Computed values

GeSi3 (space group P-4m2), Na on Ge's site, an ordered alloy
functional: DFT (r2SCAN)
Na–Si nearest-neighbour bond length for charge +1: 2.68 Å
magnitude of the Na displacement from its lattice site for defect charge +1: 0.78 Å
Na–Si nearest-neighbour bond length for charge 0: 2.76 Å
magnitude of the Na displacement from its lattice site for defect charge 0: 1.02 Å

4H-SiC (space group P63mc), Na on C's site, on the 2b site with 4 Si neighbours at a mean 1.88 Å
functional: DD-RSH-CAM
Na–Si nearest-neighbour bond length for charge 0: 2.35 Å
magnitude of the Na displacement from its lattice site for defect charge 0: 0.94 Å
Na–C nearest-neighbour bond length for charge -1: 2.35 Å
magnitude of the Na displacement from its lattice site for defect charge -1: 0.92 Å